DFT results

Task: estimate the LAK on r2SCAN geometries result for an O atom (bonded to 2 In and 1 Ga; to 3 In and 1 Ga without the defect; 3.66 Å from the defect) at interstitial H (charge -1; as a hydroxyl; nearest metals Ga at 2.5 Å, Ga at 2.6 Å, In at 2.7 Å, In at 3.2 Å and Ga at 3.2 Å) in In-Ga-O in the amorphous phase (In:Ga at. ratio 1:2) (remark: such values missed their lab check; a learned potential made the glass; metals trap two of the electrons, and in HSE06 such forms are almost never as stable as charge +1).
Answer: ¹⁷O quadrupole coupling constant (C_Q) 5.15 MHz

Task: estimate the HSE06 on r2SCAN geometries result for an O atom (bonded to 3 In and 1 Zn; 3.97 Å from the defect) at interstitial H (charge -1; as H on metal; nearest metals Zn at 1.8 Å, In at 1.9 Å, Zn at 2.3 Å, Zn at 2.9 Å and In at 3.5 Å) in amorphous In-Zn oxide (In:Zn = 2:1) (remark: such values missed their lab check; a learned potential made the glass; usually not the lowest form at this charge).
Answer: ¹⁷O quadrupole coupling constant (C_Q) 2.59 MHz

Task: estimate the HSE06 on r2SCAN geometries result for an O atom (bonded to 3 Ga; 3.23 Å from the defect) at an O vacancy with one H 2.2 Å away (charge -1; as H on metal; the missing O was bonded to 2 Ga and 1 Zn; the metals nearest to the vacant site are Ga at 1.6 Å, Ga at 1.7 Å, Zn at 2.4 Å, Ga at 3.0 Å and Ga at 3.1 Å) in amorphous Ga-Zn oxide (Ga:Zn = 5:1) (remark: such values missed their lab check; a learned potential made the glass; metals trap two of the electrons).
Answer: ¹⁷O quadrupole coupling constant (C_Q) 5.57 MHz

Task: estimate the LAK on r2SCAN geometries result for an O atom (bonded to 2 Ga and 1 Zn; 3.62 Å from the defect) at interstitial H (charge +1; as a hydroxyl; nearest metals Ga at 2.4 Å, Ga at 2.4 Å, Ga at 2.8 Å, Zn at 3.0 Å and Ga at 3.1 Å) in amorphous In-Ga-Zn oxide (In:Ga:Zn = 1:4:1) (remark: such values missed their lab check; a learned potential made the glass).
Answer: ¹⁷O quadrupole coupling constant (C_Q) 5.60 MHz